When the initial uptake of bis(ethylbenzene)molybdenum after the inhibitor (dimethylamino)trimethylsilane (100 Pa; a layer with a one-molecule gap in each cell wherever it stays) on bare TiN(100) vs. a-SiO2, σ(OH) = 4.1 nm⁻² (10 Pa precursor partial pressure) is calculated with transition-state theory on rev-vdW-DF2//r2SCAN+rVV10 (no better than guessing on published processes) (remark: this method missed its lab check on sticking probabilities; first steps on ideal surfaces, not a film's selectivity; one patch of a glass that a learned potential made; the slab has a lower form; this approach missed its lab check on selectivity; uptake on SiO2 is rough; uptake on TiN(100) may be too high), the log₁₀ of the uptake selectivity ratio, TiN(100) over SiO2, at 150 °C is 20.7 and the log₁₀ of the uptake selectivity ratio, TiN(100) over SiO2, at 250 °C is 16.7.